Calculated properties

Task: estimate the r2SCAN result for Ti₂Rh₃Sn (P3̄m1).
Answer: occupation n_3d per Ti atom 2.7, Ti 3d-band center vs. EF (occupied states) -2.90 eV, occupation n_4d per Rh atom 8.4, Rh 4d-band center vs. EF (occupied states) -3.30 eV, occupation n_5s per Sn atom 1.3 and Sn 5s-band center vs. EF (occupied states) -8.79 eV